At the RPBE level, TiHfPb2O6 [P4/mmm, no. 123] shows an average volume per atom of 13.8 A^3/atom.